Computed values

With RPBE, we obtain for an isolated Cu adatom on Ru(0001) with 25% In in the top layer (remark: the same calculation in r2SCAN+rVV10 missed its lab check on metal adatoms; the added element's arrangement is assumed) an adatom adsorption energy, E_ads = E(slab+atom) − E(slab) − E(atom) of -2.694 eV.